Computed values

## InB3As2Sb2 in C2, monoclinic
PET-OMat-S (machine-learned potential) results
volume per atom: 19.5 A^3/atom

## Y6Co4NiPd in I4/mmm, tetragonal, +1.2% strain applied along the [100] axis
r2SCAN results
volume per atom: 19.9 A^3/atom